Computed values

bare W(110) surface, bis(cyclopentadienyl)ruthenium adsorbed, 1.13 nm² periodic slab model / transition-state theory on r2SCAN+rVV10 (remark: crowded by its periodic images; the adsorbed molecule has a nearly broken bond) / Arrhenius activation energy of molecular desorption at 250 °C 3.69 eV / log10 of the prefactor of molecular desorption in s⁻¹ at 250 °C 18.0 / common logarithm of k_des in s⁻¹ for the molecularly adsorbed species leaving intact at 150 °C -26.0 / common logarithm of k_des in s⁻¹ for the molecularly adsorbed species leaving intact at 250 °C -17.5 / common logarithm of k_des in s⁻¹ for the molecularly adsorbed species leaving intact at 350 °C -11.8 / common logarithm of k_des in s⁻¹ for the molecularly adsorbed species leaving intact at 450 °C -7.8
bare Mo(110), MoCl5 adsorbed on a full inhibitor layer of imidazole (bound by imidazole → C3H3N2* + ½ H2; 5.9 per nm²), 1.54 nm² cell / transition-state theory on optB88-vdW//r2SCAN+rVV10 (remark: not checked against measurements; each molecule is taken to wait as the bound ion; the adsorbed precursor is ionized, so this holds only at about one per cell; with estimated vibrations) / Arrhenius activation energy of molecular desorption at 400 °C 3.45 eV / common logarithm of k_des in s⁻¹ for the molecularly adsorbed species leaving intact at 250 °C -16.5 / common logarithm of k_des in s⁻¹ for the molecularly adsorbed species leaving intact at 400 °C -9.0 / common logarithm of k_des in s⁻¹ for the molecularly adsorbed species leaving intact at 550 °C -4.3
amorphous HfO2 with 6.7 OH per nm², bis(cyclopentadienyl)dimethylhafnium adsorbed on a full inhibitor layer of aniline (bound by aniline + OH* → C6H6N* + H2O; 4.2 per nm²), 1.19 nm² cell / transition-state theory on optB88-vdW//r2SCAN+rVV10 (remark: not checked against measurements; one patch of a glass that a learned potential made; with estimated vibrations) / Arrhenius activation energy of molecular desorption at 250 °C 0.74 eV / common logarithm of k_des in s⁻¹ for the molecularly adsorbed species leaving intact at 150 °C 9.0 / common logarithm of k_des in s⁻¹ for the molecularly adsorbed species leaving intact at 250 °C 10.7 / common logarithm of k_des in s⁻¹ for the molecularly adsorbed species leaving intact at 350 °C 11.8
amorphous SiO2 with 4.1 OH per nm², bis(ethylcyclopentadienyl)ruthenium adsorbed on a full inhibitor layer of pivalic acid (bound by tBuCOOH + OH* → C5H9O2* + H2O; 2.8 per nm²), 1.45 nm² cell / transition-state theory on optB88-vdW//r2SCAN+rVV10 (remark: not checked against measurements; one patch of a glass that a learned potential made; the slab has a lower form; with estimated vibrations) / Arrhenius activation energy of molecular desorption at 250 °C 0.83 eV / common logarithm of k_des in s⁻¹ for the molecularly adsorbed species leaving intact at 150 °C 8.3 / common logarithm of k_des in s⁻¹ for the molecularly adsorbed species leaving intact at 250 °C 10.2 / common logarithm of k_des in s⁻¹ for the molecularly adsorbed species leaving intact at 350 °C 11.5
clean C54-TiSi₂(001), aniline adsorbed, 1.57 nm² periodic slab model / transition-state theory on r2SCAN+rVV10 (remark: not checked against measurements; includes a rearrangement of the surface; the slab has a lower form) / Arrhenius activation energy of molecular desorption at 250 °C 1.64 eV / log10 of the prefactor of molecular desorption in s⁻¹ at 250 °C 17.8 / common logarithm of k_des in s⁻¹ for the molecularly adsorbed species leaving intact at 150 °C -1.8 / common logarithm of k_des in s⁻¹ for the molecularly adsorbed species leaving intact at 250 °C 2.0 / common logarithm of k_des in s⁻¹ for the molecularly adsorbed species leaving intact at 350 °C 4.5 / common logarithm of k_des in s⁻¹ for the molecularly adsorbed species leaving intact at 450 °C 6.3
bare Cu(111) surface, RuO4 adsorbed on a full inhibitor layer of butylamine (bound by BuNH2 → C4H10N* + ½ H2; 6.1 per nm²), less one molecule per cell,, 1.48 nm² periodic slab model / transition-state theory on optB88-vdW//r2SCAN+rVV10 (remark: not checked against measurements; with estimated vibrations) / Arrhenius activation energy of molecular desorption at 250 °C 2.86 eV / common logarithm of k_des in s⁻¹ for the molecularly adsorbed species leaving intact at 150 °C -17.0 / common logarithm of k_des in s⁻¹ for the molecularly adsorbed species leaving intact at 250 °C -10.5 / common logarithm of k_des in s⁻¹ for the molecularly adsorbed species leaving intact at 350 °C -6.1
amorphous Si₃N₄ with 4.3 NH₂ and 4.3 NH per 100 Å² of surface, trimethoxy(propyl)silane adsorbed, 1.16 nm² periodic slab model / transition-state theory on ωB97M-V//r2SCAN+rVV10 (remark: not checked against measurements; one patch of a glass that a learned potential made; the slab has a lower form) / Arrhenius activation energy of molecular desorption at 250 °C 0.90 eV / common logarithm of k_des in s⁻¹ for the molecularly adsorbed species leaving intact at 150 °C 8.8 / common logarithm of k_des in s⁻¹ for the molecularly adsorbed species leaving intact at 250 °C 10.9 / common logarithm of k_des in s⁻¹ for the molecularly adsorbed species leaving intact at 350 °C 12.3
non-crystalline Al₂O₃ with 7.2 surface OH groups per square nanometer, tetrakis(dimethylamido)molybdenum adsorbed, 1.11 nm² periodic slab model / transition-state theory on HSE06-D3(BJ)//r2SCAN+rVV10 (remark: not checked against measurements; a lower, reacted state exists; a structure isn't fully relaxed; one patch of a glass that a learned potential made; the slab has a lower form) / Arrhenius activation energy of molecular desorption at 250 °C 1.24 eV / common logarithm of k_des in s⁻¹ for the molecularly adsorbed species leaving intact at 150 °C 7.1 / common logarithm of k_des in s⁻¹ for the molecularly adsorbed species leaving intact at 250 °C 9.9 / common logarithm of k_des in s⁻¹ for the molecularly adsorbed species leaving intact at 350 °C 11.8